Na₂Rh (space group Fm3̄m, cubic), at 2 GPa
functional: CHGNet 0.3.0 (machine-learned potential)
lowest optical phonon frequency at Γ (imaginary shown as negative): 124.2 cm-1

MgGeN₂ (space group R3m, rhombohedral)
functional: AM05
lowest optical phonon frequency at Γ (imaginary shown as negative): 144.2 cm-1